Calculated properties

formula  system  method  remark  result
polar dissociation of an isolated B(O)H molecule to BH⁺ and O⁻ by electron impact  -  ωB97M-V//ωB97X-D3(BJ)  not checked against measurements  0 K thermochemical limit for the reaction 17.85 eV
wurtzite zinc monoxide  vacant zinc site adjacent to a copper substitutional on zinc, charge +1, spin 2, about C1 symmetry, nucleus: O with 3 Zn at 2.00 to 2.02 Å, 3.87 Å from the atom with the most spin  HSE06 hybrid DFT  the ground state is unsure; sensitive to the k-mesh  ¹⁷O A-tensor eigenvalue of smallest magnitude 17.9 MHz; principal component of A(¹⁷O) with the second-largest magnitude 18.0 MHz; ¹⁷O A-tensor eigenvalue of largest magnitude -76.4 MHz; A_iso^core(¹⁷O) 27.1 MHz
reaction CH2OH(a) → HCHO(a) + H(a) on IrSi(011), Si termination, b < a < c axis convention  -  harmonic transition-state theory on r2SCAN+rVV10//rev-vdW-DF2  the same calculation in rev-vdW-DF2 missed its lab check on barriers  log₁₀ of the forward rate constant k_f (s⁻¹) at 200 °C 8.8; log₁₀ of the forward rate constant k_f (s⁻¹) at 300 °C 9.5; log₁₀ of the forward rate constant k_f (s⁻¹) at 400 °C 10.0; lg(k_rev/s⁻¹) at 300 °C, site-normalised, unit coverages 1.8
SO2 on θ = 0.25 ML O (hcp hollows, 2×2) on Ru(0001)  not dissociated, surface concentration 0.99E14 cm-2  rev-vdW-DF2  not checked against measurements  E_slab+ads − E_slab − E_ads,free -1.75 eV